{"formula": "GaAu2Ti3", "sg": "P4/mmm, tetragonal", "xc": "HSE06", "volume [Å³/atom]": 16.3}
{"formula": "Ga2In3N4As", "sg": "R3m, rhombohedral", "case": "under uniaxial strain of +2.25% in the [0001] direction", "xc": "PBEsol", "density of states within about 0.2 eV of the Fermi level [states/eV per atom]": 0.043, "energy relative to the unstrained cell [meV/atom]": 4.972, "uniaxial stress, positive in tension [GPa]": 4.469}
{"formula": "TiNbNi", "sg": "I4mm", "xc": "r²SCAN", "density of states within about 0.2 eV of the Fermi level [states/eV per atom]": 0.721, "mean Fermi velocity [10⁵ m/s]": 3.296, "Drude plasma energy (mean over directions) [eV]": 4.022, "Drude plasma energy (in the basal plane) [eV]": 4.076, "Drude plasma energy (along c) [eV]": 3.911, "resistivity times mean free path, ρλ (mean over directions) [10⁻¹⁶ Ω m²]": 12.51}
{"formula": "AlIrFeHf", "sg": "F-43m, cubic", "xc": "r²SCAN", "lowest optical phonon at the zone centre (negative if imaginary) [cm⁻¹]": 186.3}
{"formula": "TiHf2Ag", "sg": "P4/mmm, tetragonal", "xc": "PBEsol", "remark": "without LO-TO splitting", "highest zone-center phonon frequency [cm-1]": 239}
{"formula": "LiBiS", "sg": "P21/m", "xc": "LDA (VWN)", "computed band gap [eV]": 0.00}
{"formula": "Si2CGe", "sg": "Fmm2, orthorhombic", "xc": "SevenNet-0 (machine-learned potential)", "formation energy [eV/atom]": 0.37}
{"formula": "RbFrSe2S2", "sg": "C2/m, monoclinic", "xc": "r²SCAN", "remark": "doubtful: it relaxed to a cell whose proportions differ from the given one's by over 8%", "density of states within about 0.4 eV of the Fermi level [states/eV per atom]": 0.543, "highest zone-centre vibration of the computed cell [cm⁻¹]": 421.3}
{"formula": "VCuCdO4", "sg": "Cm, monoclinic", "xc": "r²SCAN+D3(BJ)", "density of states within about 0.2 eV of the Fermi level [states/eV per atom]": 0.400, "spin polarisation near the Fermi level [%]": 51.16, "largest spin moment on one atom [μB]": 0.549}
{"formula": "FrAlO2", "sg": "Fd-3m", "xc": "PBEsol", "mean electron effective mass [m_e]": 0.26}
{"formula": "TlHHfF6", "sg": "P1, triclinic", "xc": "r²SCAN", "remark": "doubtful: it includes the strain energy of another functional's geometry", "formation energy [eV/atom]": -3.02}
{"formula": "CsK2OCl", "sg": "P4/mbm", "xc": "SevenNet-l3i5 (machine-learned potential)", "volume [Å³/atom]": 31.7}
{"formula": "Cd2OSe", "sg": "P3m1, trigonal", "case": "under an applied pressure of 1 GPa", "xc": "HSE06", "volume [Å³/atom]": 21.7}
{"formula": "ThLi2Rb2O4", "sg": "C2/m, monoclinic", "xc": "SevenNet-l3i5 (machine-learned potential)", "bulk modulus [GPa]": 49}
{"formula": "CdZnZrLu", "sg": "I4/mmm, tetragonal", "xc": "r²SCAN", "density of states within about 0.2 eV of the Fermi level [states/eV per atom]": 0.850}
{"formula": "GeSiC2", "sg": "P-6m2, hexagonal", "case": "under an applied pressure of 4.5 GPa", "xc": "r²SCANh", "computed band gap [eV]": 1.96}
{"formula": "Cs4OBrI", "sg": "I4mm, tetragonal", "xc": "DD-r²SCANH", "computed band gap [eV]": 3.37}
{"formula": "Al3Ga2Ta", "sg": "P-4m2, tetragonal", "xc": "LDA", "density of states within about 0.2 eV of the Fermi level [states/eV per atom]": 0.448}
{"formula": "La2Mg3Ba", "sg": "P4/mmm, tetragonal", "case": "-4.5% uniaxial deformation along [110], cell otherwise fixed", "xc": "r²SCAN", "density of states within about 0.2 eV of the Fermi level [states/eV per atom]": 0.883, "energy relative to the unstrained cell [meV/atom]": 13.93, "uniaxial stress, positive in tension [GPa]": -2.943}
{"formula": "AgCu5Pt2", "sg": "I4/mmm, tetragonal", "xc": "PET-OMAD-S (machine-learned potential)", "elastic Debye temperature [K]": 292.8}
{"formula": "TaLaSrBaO6", "sg": "R3, rhombohedral", "xc": "HSE06", "remark": "doubtful: it includes the strain energy of another functional's geometry", "energy of mixing from Ba2LaTaO6 and Sr2LaTaO6 in the R-3 structure [meV/atom]": 4.771}
{"formula": "Sc3AlO", "sg": "Pmmm", "xc": "MACE-MPA-0 (machine-learned potential)", "bulk modulus [GPa]": 88}
{"formula": "InAl3Si2O10", "sg": "Pnn2, orthorhombic", "case": "at the lattice parameters of Al3GaSi2O10", "xc": "r²SCAN0", "computed smallest direct gap [eV]": 7.300}
{"formula": "Au4S4IBr3", "sg": "P1, triclinic", "xc": "r²SCAN+D3(BJ)", "highest zone-centre vibration of the computed cell [cm⁻¹]": 425.1, "energy of mixing from AuSBr and AuSI in the P-1 structure [meV/atom]": 0.679}